Computed values

- vacant O site in a stack of (010)-oriented monoclinic ZrO2 between TiN(001) contacts with 5.5×10¹⁴ more O atoms per cm², 4-fold Zr-coordinated site in m-ZrO2, 9.7 Å from the electrode's outermost plane at interface 1, 9.2×10¹³ cm⁻²: DFT-r2SCAN (remark: one site in one model) q at E_F of the electrode 1 e, electrons donated by the defect to the electrode (Bader) 0.36, smallest Zr-Zr separation across the vacancy 3.59 Å
- N on O's site in a stack of monoclinic HfO2(010) between TiN(001) electrodes with 3.7 more O per nm², 10.0 Å from the electrode's outer plane at interface 1, in the monoclinic HfO2, at a site bonded to 3 Hf, 9.4×10¹³ per cm²: LAK (remark: one site in one model) q at E_F of the electrode -1 e, electrons donated by the defect to the electrode (Bader) -0.45, charge state of the N atom by Bader charge partitioning -1.72 e
- an O vacancy in a stack of amorphous HfO2 between Pt(111) electrodes, 9.4 Å from the electrode's outer plane at interface 1, in the amorphous HfO2, at a site bonded to 4 Hf, 9.9×10¹³ per cm²: DFT-HSE06 (remark: one site in one model; run without spin) q at E_F of the electrode 2 e, electrons donated by the defect to the electrode (Bader) 0.93, smallest Hf-Hf separation across the vacancy 3.69 Å
- an O vacancy in a stack of amorphous HfO2 between W(110) electrodes, 9.6 Å from the electrode's outer plane at interface 1, in the amorphous HfO2, at a site bonded to 2 Hf, 8.8×10¹³ per cm²: DFT-r2SCAN (remark: one site in one model; only metastable here; another charge is nearly as low) q at E_F of the electrode 0.00 e, electrons donated by the defect to the electrode (Bader) 0.01, smallest Hf-Hf separation across the vacancy 3.26 Å
- substitutional Al at the Si site in an amorphous SiO2 stack between TaN(001) electrodes with 4.0 extra O/nm², in amorphous SiO2, 9.5 Å from the outermost electrode layer at interface 1, site with 4 O nearest neighbours, areal density 8.0×10¹³ cm⁻²: DFT-HSE06 (remark: one site in one model; includes another atom's leaving its site) q at E_F of the electrode -1 e, electrons donated by the defect to the electrode (Bader) -0.46, closest-neighbor bond length of the Al atom, to O 1.73 Å, charge state of the Al atom by Bader charge partitioning 2.61 e
- La substituting for Hf in a Mo(110)/monoclinic HfO2(010)/Mo(110) stack, 7-fold O-coordinated site in m-HfO2, 10.4 Å from the electrode's outermost plane at interface 1, 9.4×10¹³ cm⁻²: DFT-HSE06 (remark: one site in one model) q at E_F of the electrode -1 e, electrons donated by the defect to the electrode (Bader) -0.28, closest-neighbor bond length of the La atom, to O 2.23 Å, charge state of the La atom by Bader charge partitioning 2.18 e
- O vacancy in Ti3AlC(001)/a-HfO2/Ti3AlC(001), in amorphous HfO2, 7.0 Å from the outermost electrode layer at interface 1, site with 4 Hf nearest neighbours, areal density 7.2×10¹³ cm⁻²: LAK (remark: one site in one model) q at E_F of the electrode 0.00 e, electrons donated by the defect to the electrode (Bader) -0.02
- O interstitial in an Mo(110)/amorphous Al2O3/Mo(110) stack, interface 1, 8.8 Å from the electrode's outer plane, in the amorphous Al2O3 film, 8.9×10¹³ /cm²: LAK (remark: one site in one model; includes another atom's leaving its site) q at E_F of the electrode -2 e
- interstitial F in a stack of orthorhombic Hf0.5Zr0.5O2 between TiN(111) electrodes with 5.6 more O per nm², 7.9 Å from the electrode's outer plane at interface 1, in the orthorhombic Hf0.5Zr0.5O2, 6.3×10¹³ per cm²: DFT-HSE06 (remark: one site in one model; run without spin) q at E_F of the electrode -1 e, electrons donated by the defect to the electrode (Bader) -0.42, closest-neighbor bond length of the F atom, to Hf 2.16 Å, charge state of the F atom by Bader charge partitioning -0.81 e
- substitutional La_Si in the a-SiO2-based stack between W(110) electrodes, O excess 1.8 nm⁻², in amorphous SiO2, 9.5 Å from the outermost electrode layer at interface 1, site with 4 O nearest neighbours, areal density 8.8×10¹³ cm⁻²: LAK (remark: one site in one model) q at E_F of the electrode -1 e
- O vacancy in a stack of amorphous HfO2 and amorphous SiO2 between TiN(001) electrodes with 1.7 more O per nm², 11.4 Å from the electrode's outer plane at interface 1 (with the amorphous HfO2) and 0.8 Å from the boundary between the oxides, in the amorphous HfO2, at a site bonded to 2 Hf + 1 Si, 8.6×10¹³ per cm²: LAK (remark: one site in one model) q at E_F of the electrode 0.00 e, electrons donated by the defect to the electrode (Bader) 0.01
- interstitial O atom in a stack of amorphous SiO2 between two Mo(110) electrodes, with 1.8 excess O atoms per nm², interface 1, 7.6 Å from the electrode's outer plane, in the amorphous SiO2 film, 8.9×10¹³ /cm²: DFT-HSE06 (remark: one site in one model; the defect moves or rebonds away from this site; includes another atom's leaving its site) q at E_F of the electrode -2 e, electrons donated by the defect to the electrode (Bader) -0.95, closest-neighbor bond length of the O atom, to Si 1.57 Å, charge state of the O atom by Bader charge partitioning -1.68 e
- orthorhombic Hf0.5Zr0.5O2 MIM capacitor with (001)-oriented W electrodes and one O replaced by N, orthorhombic Hf0.5Zr0.5O2 side of interface 2, 9.0 Å from the outer electrode plane, site with 1 Hf and 2 Zr nearest neighbors, sheet density 7.5×10¹³ cm⁻²: DFT-r2SCAN (remark: one site in one model) q at E_F of the electrode -1 e, electrons donated by the defect to the electrode (Bader) -0.20, charge state of the N atom by Bader charge partitioning -1.66 e, closest-neighbor bond length of the N atom, to Zr 2.01 Å
- substitutional La_Si in the a-SiO2-based stack between Ru(0001) electrodes, O excess 1.1 nm⁻², in amorphous SiO2, 8.6 Å from the outermost electrode layer at interface 1, site with 4 O nearest neighbours, areal density 10.5×10¹³ cm⁻²: DFT-r2SCAN (remark: one site in one model) q at E_F of the electrode -1 e, electrons donated by the defect to the electrode (Bader) -0.55, charge state of the La atom by Bader charge partitioning 2.20 e, closest-neighbor bond length of the La atom, to O 2.24 Å
- interstitial O in a stack of amorphous Al2O3 between TiN(001) electrodes with 5.2 more O per nm², 9.0 Å from the electrode's outer plane at interface 2, in the amorphous Al2O3, 8.6×10¹³ per cm²: DFT-r2SCAN (remark: one site in one model) q at E_F of the electrode -2 e, electrons donated by the defect to the electrode (Bader) -0.62, charge state of the O atom by Bader charge partitioning -1.71 e, closest-neighbor bond length of the O atom, to Al 1.72 Å
- V_O defect in the TaN(001)–m-HfO2(001)–TaN(001) sandwich, 3-fold Hf-coordinated site in m-HfO2, 7.6 Å from the electrode's outermost plane at interface 1, 7.5×10¹³ cm⁻²: LAK (remark: one site in one model) q at E_F of the electrode 0.00 e